Computed values

crystal; system; theory; remark; isotropic component of the ¹⁷O hyperfine tensor [MHz]; ¹⁷O HFC tensor principal value of least magnitude [MHz]; principal ¹⁷O hyperfine coupling constant of intermediate magnitude [MHz]; largest-magnitude ¹⁷O A-tensor principal component [MHz]
InGaZnO4 (amorphous, low density, 5.24 g/cm³); "O atom (neighbours Ga at 1.79 Å (which has 4 O), Ga at 1.82 Å (3 O), Zn at 1.96 Å (4 O); 2.84 Å from the defect) at an O vacancy (charge +1; the missing O was bonded to 1 Ga and 2 Zn; nearest metals Ga at 1.9 Å, Zn at 2.3 Å, Zn at 2.3 Å, Zn at 3.1 Å and In at 3.7 Å)"; LAK on r2SCAN geometries; "not checked against measurements; a learned potential made the glass; this form is never the stable one in HSE06"; -69.4; -58.9; -59.0; -90.4
In-Zn-O in the amorphous phase (In:Zn at. ratio 1:3); "O atom (neighbours Zn at 1.88 Å (which has 4 O), Zn at 2.04 Å (4 O), In at 2.24 Å (6 O), In at 2.25 Å (5 O); 2.37 Å from the defect) at interstitial H (charge 0; as H on metal; nearest metals Zn at 1.8 Å, Zn at 2.0 Å, In at 2.3 Å, In at 3.0 Å and Zn at 3.1 Å)"; r2SCAN; "a learned potential made the glass; the structure isn't a minimum in HSE06; this form is never the stable one in HSE06"; -34.3; -20.7; -20.9; -61.3
Ga-Zn-O in the amorphous phase (Ga:Zn at. ratio 1:1); "O atom (neighbours Ga at 1.83 Å (which has 4 O), Zn at 2.00 Å (4 O), Zn at 2.04 Å (4 O), Ga at 2.21 Å (4 O); 3.37 Å from the defect) at an O vacancy (charge +1; the missing O was bonded to 2 Ga and 1 Zn; nearest metals Ga at 1.8 Å, Zn at 2.0 Å, Ga at 2.7 Å, Ga at 3.5 Å and Ga at 3.6 Å)"; HSE06 on r2SCAN geometries; "not checked against measurements; a learned potential made the glass; this form is never the stable one in HSE06"; -39.9; -32.3; -32.4; -55.2
amorphous Ga2O3; "O atom (neighbours Ga at 1.86 Å (which has 4 O), Ga at 1.89 Å (4 O), Ga at 1.93 Å (4 O); 1.45 Å from the defect) at an O vacancy (charge +1; the missing O was bonded to 3 Ga; nearest metals Ga at 1.7 Å, Ga at 1.8 Å, Ga at 2.1 Å, Ga at 3.1 Å and Ga at 3.1 Å)"; LAK on r2SCAN geometries; "not checked against measurements; a learned potential made the glass; this form is never the stable one in HSE06"; -153; -140; -140; -178
amorphous In-Ga-Zn oxide (In:Ga:Zn = 1:2:1); "O atom (neighbours Ga at 1.89 Å (which has 5 O), Ga at 1.98 Å (5 O), In at 2.16 Å (5 O); 2.41 Å from the defect) at interstitial H (charge 0; as H on metal; nearest metals Ga at 1.7 Å, Ga at 2.7 Å, In at 2.9 Å, Ga at 3.0 Å and Ga at 3.1 Å)"; r2SCAN; "a learned potential made the glass; this form is never the stable one in HSE06"; -20.0; -6.3; -6.5; -47.3
In-Zn-O in the amorphous phase (In:Zn at. ratio 1:1); "O atom (neighbours Zn at 1.93 Å (which has 4 O), In at 2.06 Å (3 O), In at 2.17 Å (5 O); 3.54 Å from the defect) at an O vacancy (charge +1; the missing O was bonded to 3 In; nearest metals In at 1.9 Å, In at 2.1 Å, In at 2.7 Å, Zn at 3.0 Å and Zn at 3.3 Å)"; HSE06 on r2SCAN geometries; "not checked against measurements; a learned potential made the glass; this form is never the stable one in HSE06"; -22.9; -8.9; -9.3; -50.5
amorphous In-Ga-Zn oxide (In:Ga:Zn = 3:2:1); "O atom (neighbours In at 2.11 Å (which has 5 O), In at 2.11 Å (4 O), In at 2.16 Å (6 O); 2.92 Å from the defect) at an O vacancy (charge +1; the missing O was bonded to 2 In and 1 Ga; nearest metals In at 1.8 Å, In at 2.1 Å, Ga at 2.3 Å, In at 3.0 Å and Ga at 3.4 Å)"; LAK on r2SCAN geometries; "not checked against measurements; a learned potential made the glass; it may ionize in a larger cell; this form is never the stable one in HSE06"; -49.8; -37.6; -37.7; -74.0
Ga-Zn-O in the amorphous phase (Ga:Zn at. ratio 1:2); "O atom (neighbours Ga at 1.82 Å (which has 3 O), Zn at 1.95 Å (5 O), Zn at 1.96 Å (4 O); 3.78 Å from the defect) at interstitial H (charge 0; as a hydroxyl; nearest metals Ga at 2.4 Å, Zn at 2.5 Å, Ga at 2.6 Å, Zn at 2.7 Å and Zn at 2.8 Å)"; LAK on r2SCAN geometries; "not checked against measurements; a learned potential made the glass; this form is never the stable one in HSE06"; -73.0; -60.0; -60.0; -100
amorphous Ga-Zn oxide (Ga:Zn = 1:5); "O atom (neighbours Ga at 1.82 Å (which has 3 O), Zn at 1.94 Å (4 O), Zn at 2.02 Å (4 O); 5.92 Å from the defect) at an O vacancy holding one H (charge 0; as H on metal; the missing O was bonded to 1 Ga and 3 Zn; nearest metals Ga at 1.7 Å, Zn at 2.2 Å, Zn at 2.3 Å, Zn at 2.7 Å and Zn at 3.3 Å)"; r2SCAN; "not checked against measurements; a learned potential made the glass; it may ionize in a larger cell; this form is never the stable one in HSE06"; -46.6; -29.3; -29.7; -81.0
In-Zn-O in the amorphous phase (In:Zn at. ratio 1:2); "O atom (neighbours Zn at 1.92 Å (which has 4 O), In at 2.06 Å (4 O), In at 2.16 Å (6 O), Zn at 2.22 Å (5 O); 2.39 Å from the defect) at interstitial H (charge 0; as H on metal; nearest metals Zn at 1.7 Å, In at 2.0 Å, Zn at 2.3 Å, In at 2.8 Å and In at 2.9 Å)"; r2SCAN; "a learned potential made the glass; the structure isn't a minimum in HSE06; this form is never the stable one in HSE06"; -21.7; -2.4; -2.4; -60.2
amorphous InGaZnO_x (In/Ga/Zn molar ratio 2/1/3); "O atom (neighbours Ga at 1.90 Å (which has 4 O), Zn at 2.00 Å (4 O), Zn at 2.10 Å (4 O), In at 2.20 Å (3 O); 3.19 Å from the defect) at an O vacancy (charge +1; the missing O was bonded to 2 In and 2 Zn; nearest metals In at 1.9 Å, Zn at 2.1 Å, In at 2.4 Å, Zn at 2.5 Å and Zn at 3.5 Å)"; LAK on r2SCAN geometries; "not checked against measurements; a learned potential made the glass; this form is never the stable one in HSE06"; -43.8; -34.4; -34.8; -62.2
amorphous InGaZnO_x (In/Ga/Zn molar ratio 4/2/3); "O atom (neighbours Ga at 1.90 Å (which has 4 O), Ga at 1.92 Å (4 O), In at 2.17 Å (3 O); 3.79 Å from the defect) at an O vacancy holding one H (charge 0; as H on metal; the missing O was bonded to 2 In and 1 Zn; nearest metals In at 1.8 Å, Zn at 2.0 Å, In at 2.2 Å, In at 3.5 Å and Ga at 3.5 Å)"; r2SCAN; "not checked against measurements; a learned potential made the glass; it may ionize in a larger cell; this form is never the stable one in HSE06"; -32.9; -25.2; -25.2; -48.4
amorphous InGaZnO_x (In/Ga/Zn molar ratio 1/1/2); "O atom (neighbours Zn at 1.96 Å (which has 3 O), Zn at 2.02 Å (4 O), In at 2.19 Å (6 O), Ga at 2.23 Å (6 O), In at 2.37 Å (4 O); 3.15 Å from the defect) at an O vacancy holding one H (charge 0; as H on metal; the missing O was bonded to 2 Ga and 1 Zn; nearest metals In at 1.9 Å, Zn at 2.2 Å, Ga at 2.7 Å, In at 3.0 Å and Ga at 3.1 Å)"; LAK on r2SCAN geometries; "not checked against measurements; a learned potential made the glass; it may ionize in a larger cell; this form is never the stable one in HSE06"; -102; -86.0; -86.0; -134
amorphous InGaZnO_x (In/Ga/Zn molar ratio 1/3/6); "O atom (neighbours Zn at 1.86 Å (which has 4 O), Zn at 1.89 Å (3 O), Zn at 1.90 Å (4 O); 2.72 Å from the defect) at an O vacancy holding one H (charge 0; as H on metal; the missing O was bonded to 4 Zn; nearest metals Zn at 2.0 Å, Zn at 2.0 Å, Zn at 2.0 Å, Zn at 2.2 Å and Zn at 3.2 Å)"; HSE06 on r2SCAN geometries; "not checked against measurements; a learned potential made the glass; it may ionize in a larger cell; this form is never the stable one in HSE06"; -35.6; -26.5; -27.0; -53.2
amorphous In-Ga-Zn oxide (In:Ga:Zn = 2:1:2); "O atom (neighbours Ga at 1.96 Å (which has 5 O), Zn at 2.10 Å (5 O), In at 2.13 Å (5 O), Ga at 2.20 Å (4 O); 1.94 Å from the defect) at an O vacancy (charge +1; the missing O was bonded to 1 In and 2 Ga; nearest metals Ga at 1.7 Å, Ga at 1.9 Å, In at 2.6 Å, Ga at 3.1 Å and Zn at 3.4 Å)"; r2SCAN; "not checked against measurements; a learned potential made the glass; this form is never the stable one in HSE06"; -38.6; -28.6; -28.7; -58.4
amorphous InGaZnO_x (In/Ga/Zn molar ratio 2/1/1); "O atom (neighbours Zn at 1.97 Å (which has 4 O), In at 2.02 Å (4 O), In at 2.23 Å (6 O), In at 2.48 Å (6 O); 2.42 Å from the defect) at an O vacancy (charge +1; the missing O was bonded to 2 In and 2 Zn; nearest metals Zn at 1.8 Å, Zn at 1.9 Å, In at 2.0 Å, In at 2.4 Å and Ga at 3.7 Å)"; HSE06 on r2SCAN geometries; "not checked against measurements; a learned potential made the glass; it may ionize in a larger cell; this form is never the stable one in HSE06"; -49.6; -40.7; -41.2; -66.9